DFT results

[r²SCAN+rVV10//rev-vdW-DF2] surface reaction CHC_ads → CH_ads + C_ads over Ru(0001) (remark: not checked against measurements): reaction energy (each species adsorbed separately) = -0.41 eV
[optB88-vdW//rev-vdW-DF2] CH₃CH₂OH* + F* -> CH₃CH₂O* + HF* on Mo (110) (remark: not checked against measurements): reaction energy (each species adsorbed separately) = 0.11 eV